HISS run on an O vacancy near the interface of amorphous HfO2 on amorphous In3GaZn2O8, 2.0 Å into the amorphous HfO2 from interface 1, at a site bonded to 2 Hf + 1 Zn (remark: one site in one model; one charge is only metastable; the carrier is trapped on other atoms nearby; not converged with the cell's size; a lower structure may be missing; the same calculation in HSE06 missed its lab check) finished: ε(+2/+1) − E_VBM, a-In₃GaZn₂O₈ = 3.56 eV
HSE06 hybrid DFT run on O-deficient site (V_O) with added N close to the a-Al₂O₃/a-In₃GaZn₂O₈ interface, z = 6.7 Å into amorphous In₃GaZn₂O₈, with z = 0 at interface 2 (remark: one site in one model; a metastable level; the glass itself may hold the carrier; this method missed its lab check) finished: ε(0/-1) − E_VBM, a-In₃GaZn₂O₈ = 1.29 eV